Simulation summary

GGA-PBEsol predicts that the (001) surface of BaCu2Se2 [Pnma] (10.6 Å film) (remark: doubtful: this method may have relaxed the cell to another structure than the given one) has an ionization potential of 3.0 eV.
r²SCAN+rVV10 predicts that the Sn_In defect (site 8 of 8) in triclinic Mg2In4Ga [P1] (1 out of 16) (remark: doubtful: it includes the strain energy of another functional's geometry) has a substitution energy of 0.1 eV.
HSE gives the In_Al defect in trigonal CrAlF6 [P-31c] (1 out of 6) a calculated widest band gap in the vicinity of the Fermi level of 5.529 eV, a calculated energy gap between occupied and unoccupied states of 5.529 eV, a total spin moment per cell of 18 Bohr magnetons and a largest on-site spin moment of 2.563 Bohr magnetons.
HSE gives the (010) face of orthorhombic CaAs2 [Pnma] (9.4 Å thick) an ionization potential of 4.2 eV.
HSE predicts that the (100) face of tetragonal MgAg2SiTe4 [I-42m] (6.3 Å thick) (remark: doubtful: the cells may differ in a second way, such as a distortion that only some of them made, so their differences needn't come from the stated change) has a calculated band gap of 2.5 eV.
optB86b-vdW gives a 2D form of Sn3S4Se2 a calculated widest band gap in the vicinity of the Fermi level of 1.235 eV and a calculated energy gap between occupied and unoccupied states of 1.235 eV.
HSE gives rhombohedral La8As4PSe3 [R-3m] a density of electronic states g(E) within roughly 0.4 eV on either side of the Fermi level of 0.272 states/eV per atom.
GGA-PBEsol predicts that the (010) face of orthorhombic Cs2PdAuO4 [Amm2] (5.2 Å thick) has a density of electronic states g(E) within roughly 0.2 eV on either side of the Fermi level of 0.722 states/eV per atom.
HSE gives the Si_Ge defect in spinel magnesium orthogermanate (1 out of 8) (remark: doubtful: it includes the strain energy of another functional's geometry) a substitution energy of -3.1 eV.
HISS gives a (100)-oriented film of HgTlCl (thickness ≈ 9 Å, indices referred to the ordered cell, F substituted for the outermost Cl) an ionization potential of 4.8 eV.
GGA-PBEsol gives the neutral Va_Te defect in monoclinic ordered PbS0.4Se0.2Te0.4 [C2/m] (supercell of 30 atoms) a calculated widest band gap in the vicinity of the Fermi level of 0.253 eV and a calculated energy gap between occupied and unoccupied states of 0.234 eV.
r²SCAN gives the (010) surface of MgLa2Pt2Al3 [Cm] (4.3 Å film) a γ_surf of 1.3 J/m2.